{"compound": "beta-Si3N4", "system": "Fe in an interstitial position (Fe(i)), q = +2, spin state 2S = 4", "method": "r²SCAN", "remark": "rough, as an atom is too loosely held to be harmonic", "radial force constant k_r between Fe and each of its 4 nearest N neighbours [eV/Å²]": -0.7, "Fe–N stretching force constant for the 5th to 6th nearest N atoms [eV/Å²]": -0.6}